{"formula": "Mg2ZnMoO6", "sg": "R3", "case": "hole carriers", "xc": "HSE06 with spin–orbit coupling", "highest power factor over relaxation time (300 K) [×10¹⁰ W/(m K² s)]": 21, "highest power factor over relaxation time (600 K) [×10¹⁰ W/(m K² s)]": 42, "highest power factor over relaxation time (900 K) [×10¹⁰ W/(m K² s)]": 53}
{"formula": "wurtzite silicon carbide", "case": "hole carriers", "xc": "HSE06 with spin–orbit coupling", "highest power factor over relaxation time (with a coefficient of at least 100 microvolt per K, 300 K) [×10¹⁰ W/(m K² s)]": 10}
{"formula": "CaBiO(CO3)F", "sg": "Pcca", "case": "electron carriers", "xc": "r2SCAN with spin–orbit coupling", "highest power factor over relaxation time (300 K) [×10¹⁰ W/(m K² s)]": 4.1, "highest power factor over relaxation time (600 K) [×10¹⁰ W/(m K² s)]": 11, "highest power factor over relaxation time (900 K) [×10¹⁰ W/(m K² s)]": 18}
{"formula": "ZrIrBi", "sg": "F-43m", "case": "electron carriers", "xc": "r2SCAN with spin–orbit coupling", "remark": "The undoped crystal's own electrons and holes change the coefficient by 10 μV/K or more up to 10¹⁸ per cm³ at 600 K and up to 10¹⁹ at 900 K, and the second set's often at heavier doping and lower temperature too. Those values hang on the gap, and on giving electrons and holes the same relaxation time. HSE06 gives these bands a gap of 0.77 eV", "highest power factor over relaxation time (with a coefficient of at least 100 microvolt per K, 900 K) [×10¹⁰ W/(m K² s)]": 6.0}
{"formula": "chalcopyrite InAlAs2", "sg": "I-42d", "case": "hole carriers", "xc": "r2SCAN with spin–orbit coupling", "highest power factor over relaxation time (300 K) [×10¹⁰ W/(m K² s)]": 9.5, "highest power factor over relaxation time (600 K) [×10¹⁰ W/(m K² s)]": 34, "highest power factor over relaxation time (900 K) [×10¹⁰ W/(m K² s)]": 65}
{"formula": "Zr(SO4)2", "sg": "Pnma", "case": "holes", "xc": "HSE06 with spin–orbit coupling", "remark": "The holes are so heavy that they may hop rather than move in bands, which the calculation assumes", "highest power factor over relaxation time (300 K) [×10¹⁰ W/(m K² s)]": 9.6, "highest power factor over relaxation time (600 K) [×10¹⁰ W/(m K² s)]": 11, "highest power factor over relaxation time (900 K) [×10¹⁰ W/(m K² s)]": 11}
{"formula": "SrGa2SiO6", "sg": "C2/c", "case": "hole carriers", "xc": "r2SCAN with spin–orbit coupling", "highest power factor over relaxation time (300 K) [×10¹⁰ W/(m K² s)]": 6.2, "highest power factor over relaxation time (600 K) [×10¹⁰ W/(m K² s)]": 11, "highest power factor over relaxation time (900 K) [×10¹⁰ W/(m K² s)]": 12}
{"formula": "Nb2SbO7F", "sg": "Cmmm", "case": "electron carriers", "xc": "HSE06 with spin–orbit coupling", "highest power factor over relaxation time (with a coefficient of at least 100 microvolt per K, 300 K) [×10¹⁰ W/(m K² s)]": 2.6}
{"formula": "gamma-barium pentafluoroaluminate", "case": "hole carriers", "xc": "HSE06 with spin–orbit coupling", "remark": "The holes are so heavy that they may hop rather than move in bands, which the calculation assumes", "highest power factor over relaxation time (300 K) [×10¹⁰ W/(m K² s)]": 7.3, "highest power factor over relaxation time (600 K) [×10¹⁰ W/(m K² s)]": 9.9, "highest power factor over relaxation time (900 K) [×10¹⁰ W/(m K² s)]": 12}
{"formula": "Ag4TeO5", "sg": "I4/m", "case": "electron carriers", "xc": "r2SCAN with spin–orbit coupling", "remark": "The undoped crystal's own electrons and holes change the coefficient by 10 μV/K or more up to 10¹⁹ per cm³ at 300 K, up to 10¹⁹ at 600 K and up to 10²⁰ at 900 K, and the second set's often at heavier doping and lower temperature too. Those values hang on the gap, and on giving electrons and holes the same relaxation time. r2SCAN usually makes a gap too narrow. HSE06 gives these bands a gap of 0.86 eV", "highest power factor over relaxation time (with a coefficient of at least 100 microvolt per K, 600 K) [×10¹⁰ W/(m K² s)]": 7.2, "highest power factor over relaxation time (with a coefficient of at least 100 microvolt per K, 900 K) [×10¹⁰ W/(m K² s)]": 14}
{"formula": "potassium nitrate phase IV", "sg": "Pnma", "case": "hole carriers", "xc": "HSE06 with spin–orbit coupling", "remark": "The holes are so heavy that they may hop rather than move in bands, which the calculation assumes", "highest power factor over relaxation time (300 K) [×10¹⁰ W/(m K² s)]": 7.5, "highest power factor over relaxation time (600 K) [×10¹⁰ W/(m K² s)]": 6.8, "highest power factor over relaxation time (900 K) [×10¹⁰ W/(m K² s)]": 5.2}
{"formula": "cinnabar-type mercury selenide", "sg": "P3221", "case": "electron carriers", "xc": "HSE06 with spin–orbit coupling", "highest power factor over relaxation time (with a coefficient of at least 100 microvolt per K, 300 K) [×10¹⁰ W/(m K² s)]": 3.2, "highest power factor over relaxation time (with a coefficient of at least 100 microvolt per K, 600 K) [×10¹⁰ W/(m K² s)]": 8.4, "highest power factor over relaxation time (with a coefficient of at least 100 microvolt per K, 900 K) [×10¹⁰ W/(m K² s)]": 20}